Task: estimate the DFT (PBEsol) result for the Ni-decorated Σ7(321)/[-111] STGB in fcc-Cu (solute coverage 1.05 atoms/nm²) (remark: the same calculation in r2SCAN missed its lab check; the solute's site lies off the boundary plane).
Answer: segregation energy from its most stable site in bulk Cu (negative if bound) (most stable site) 0.01 eV

Q: What does HSE06 ΔSCF on r2SCAN+rVV10 geometries give for an O atom (in C4H13HfN2O; bonded to H and Hf; accepting 2 H bonds from O) of the adsorbed product of the step O-Hf(NMe2)3* + H2O → O-Hf(NMe2)2(OH)* + HNMe2 (earlier: Hf(NMe2)4 binds at O-H and loses NMe2 as HNMe2) on amorphous HfO$_2$ surface at a coverage of 6.7 OH per nm² (at a coverage of 0.84/nm²) (remark: not checked against measurements; one small patch, and a learned potential made the glass; the product may have lower forms)?
A: The core-level O 1s binding-energy shift (relative to O bonded to 2 H in gaseous H2O) is -3.87 eV.

Task: estimate the (RPA+rSE)@PBEsol//r2SCAN+rVV10 result for the reaction Br(surface) + HF(g) → F(surface) + HBr(g) on Si(100)-(2×1), with one Br on each dimer atom, after replacing 0.8 Br per nm² by F (1.18 nm² cell) (remark: r2SCAN+rVV10 missed its lab check on metals).
Answer: mean reaction energy (from zero up to this coverage) -0.21 eV

Task: estimate the RPBE//rev-vdW-DF2 result for the surface reaction AlH(CH$_3$)$_2$(a) → AlH(CH$_3$)(a) + CH$_3$(a) on Al-terminated Al$_3$Ti(110) with F preadsorbed at 15.0 atoms nm⁻² (supercell area of 1.4 nm²) (remark: the layer has a lower arrangement that the search missed; the barrier may be too high, as the path starts above the reactants' lowest state; the saddle has no imaginary mode on a rigid slab; the surface itself rearranges; the layer rearranges into a higher form than its reference, and a lower one may exist; may include a further rebuilding of the surface; the saddle is mainly another motion than the bond's breaking; it binds differently on the clean surface; the clean surface's value is doubtful).
Answer: energy of the transition state less that on the clean surface, both relative to the gas 2.24 eV

Task: estimate the rev-vdW-DF2 result for CH2CH2OH adsorbed on Ru(0001) precovered with 1.3 hfac per nm² (1.59 nm² cell, hfac: hexafluoroacetylacetonate).
Answer: net Bader charge on the adsorbate -0.11 e, work function change on adsorption -0.29 eV and highest harmonic wavenumber of the adsorbate 3251 cm-1

Task: estimate the RPBE//rev-vdW-DF2 result for Al(CH3)3 adsorbed on Al/Co-terminated CoAl(110) precovered with 3.3 CH2CHCH2 per nm² (0.91 nm² cell) (remark: the same calculation in rev-vdW-DF2 missed its lab check on clean surfaces).
Answer: adsorption energy (negative if bound) 0.78 eV

Task: estimate the r2SCAN on HSE06 geometries result for Fe substituting for La in hexagonal La$_2$O$_3$ (charge +1, spin 3, about Cs symmetry, nucleus: La with 7 O at 2.33 to 2.71 Å, 3.38 Å from the atom with the most spin) (remark: hardly checked against measurements for such a metal; the isotropic part lacks core polarization).
Answer: isotropic ¹³⁹La hyperfine coupling a 5.24 MHz and axial ¹³⁹La hyperfine coupling b (A∥ = a + 2b) 0.65 MHz

Q: What does r2SCAN meta-GGA give for a Ga atom (bonded to 4 O; 2.85 Å from the defect) at interstitial H (charge +1; as a hydroxyl; nearest metals Zn at 2.4 Å, In at 2.5 Å, Zn at 2.5 Å, Ga at 2.6 Å and Zn at 2.7 Å) in non-crystalline In–Ga–Zn oxide with [In]:[Ga]:[Zn] = 3:2:1 (remark: not checked against measurements; a learned potential made the glass; without the cell's charged background, about 0.2 eV higher per unit of positive charge; with the core hole its sign may differ)?
A: The initial-state Ga 1s binding-energy shift (relative to its element's mean in the defect-free film) is -0.30 eV and the initial-state Ga 1s binding-energy shift (relative to the same atom without the defect) is 0.17 eV.

Q: What does r2SCAN molecular dynamics give for one impact of a neutral 25 eV Br atom on rearranged a-Si$_3$N$_4$ + F + NH system (incident at 0° to the surface normal, trajectory 1.77 Å from H (height 0.7 Å above the top) and 1.30 Å from a top-level N, 0 K slab) (remark: one trajectory, not a mean; a learned potential made the glass)?
A: The greatest recoil energy of any of the slab's N atoms is 3.00 eV, the greatest recoil energy of any of the slab's F atoms is 0.85 eV and the greatest recoil energy of any of the slab's H atoms is 0.54 eV.

Q: What does HSE06 at r2SCAN's lattice give for Ca substituting for Y complexed with Si substituting for Y in cubic Y$_2$O$_3$ (Ia-3) (charge 0, C1 symmetry, local vibrational mode: the 2nd highest of 4, mainly a stretch of O-Si) (remark: its lab check passed, but had no case like this)?
A: The harmonic wavenumber is 776 cm-1.

Q: What does LAK on r2SCAN geometries give for an O atom (bonded to 3 In; to 3 In and 1 Zn without the defect; 2.84 Å from the defect) at an O vacancy (charge +2; the missing O was bonded to 2 In and 2 Zn; nearest metals In at 2.1 Å, In at 2.2 Å, Zn at 2.4 Å, Zn at 2.7 Å and Zn at 3.3 Å) in amorphous In-Zn-O with In:Zn = 1:1 (remark: such values missed their lab check; a learned potential made the glass; the sign means little, as η is near 1)?
A: The quadrupole coupling C_Q of ¹⁷O is 2.20 MHz.

Q: What does r2SCAN+rVV10//rev-vdW-DF2 give for CHCCHCHCCH$_2$C* → CHCCHCHC* + CH$_2$C* on Ir(100) (remark: the same calculation in rev-vdW-DF2 missed its lab check)?
A: The activation barrier from the adsorbed reactant is 1.24 eV.

Task: estimate the r2SCAN with HSE06 band edges result for Cd substituting for Zr in zircon-type ZrSiO$_4$ (optimal growth conditions for doping, Cd at -1.59 eV and Zr at -9.21 eV on a chemical-potential scale where the pure elements are 0) (remark: not checked against measurements).
Answer: formation energy with Fermi level at valence band top (charge 0) 5.45 eV, formation energy with Fermi level at valence band top (charge -2) 7.22 eV and formation energy with Fermi level in mid gap 0.77 eV

Q: What does DFT (PBEsol) give for Fe in an interstitial position in wurtzite GaN (defect charge +2, spin magnetic moment 4 μ$_B$)?
A: The on-site force constant of Fe (softest direction) is 10.6 eV/Å², the on-site force constant of Fe (intermediate direction) is 18.7 eV/Å² and the on-site force constant of Fe (stiffest direction) is 18.7 eV/Å².

Task: estimate the r2SCAN meta-GGA result for Pd on Pt's site in PtAl2 (Fm-3m) (remark: not checked against measurements).
Answer: solution energy (against bulk Pd and bulk Pt) 1.00 eV

Q: What does RPBE give for Mn-for-Al substitution at the CSL interface of NiAl(110) and WC-type TaN(0001) (Ta-terminated) (interfacial solute density of one atom per 1.51 nm², 13:20 surface cells in coincidence at 16.1°, TaN side strained by 1.5% and -0.6%) (remark: not checked against measurements; an idealized interface, with no sites tried inside the TaN)?
A: The segregation energy from a substitutional site in bulk NiAl (negative if bound) (most stable site) is -0.34 eV.